Computed values

According to r2SCAN, V2TaF (Cmcm, No. 63) (without spin polarization) has a ρ of 8.87 g cm⁻³, an atomisation energy per atom of 4.80 eV atom⁻¹ and a N(EF) of 1.043 per eV per atom.

Measurements on SnHgK2Se4 (tetragonal) find a density of 5.256 g/cm³ (calculated from X-ray cell). At the r2SCAN+rVV10 level, SnHgK2Se4 (I-42m, No. 121) shows a ρ of 5.28 g cm⁻³, an energy relative to competing phases of -26 meV atom⁻¹ and an atomisation energy per atom of 2.99 eV atom⁻¹.